Calculated properties

According to DD-PBE0 on HSE06 geometries, a defect pair of a W-for-Hf substitution and a La-for-Hf substitution in monoclinic hafnium oxide (charge -2, spin 3/2, about C1 symmetry, nucleus: W with 6 O at 2.03 to 2.20 Å, part of the defect and with the most spin) has an integrated spin magnetization in the atom's Voronoi volume of 2.223 electrons.